Computed values

Within r²SCAN+rVV10, the (001) surface of tetragonal (P42/nmc) Hf0.5Zr0.5O2 (indexed on the primitive cell, with water at a chemical potential of -1.0 eV from a free molecule's energy at 0 K, lowest termination found) (remark: not checked against measurements) is found to have a water coverage of 7.8 H2O per nm². Within r²SCAN+rVV10, the (11-20) surface of α (corundum, R-3c) Al2O3 (with water at a chemical potential of -1.5 eV from a free molecule's energy at 0 K, lowest termination found) (remark: not checked against measurements) is found to have a water coverage of 5.6 H2O per nm². Within r²SCAN+rVV10, the (101) surface of polar orthorhombic (Pca21) HfO2 (polar axis c, with water at a chemical potential of -1.0 eV from a free molecule's energy at 0 K, lowest termination found, mean of both sides, with H⁺ taken off on the polarization's positive face and H⁺ added on its negative one) (remark: not checked against measurements) is found to have a water coverage of 8.2 H2O per nm². the (001) surface of antipolar orthorhombic (Pbca) ZrO2 (long axis a, with water at a chemical potential of -1.0 eV from a free molecule's energy at 0 K, lowest termination found) was studied in r²SCAN+rVV10 (remark: not checked against measurements), where its water coverage equals 9.4 H2O per nm².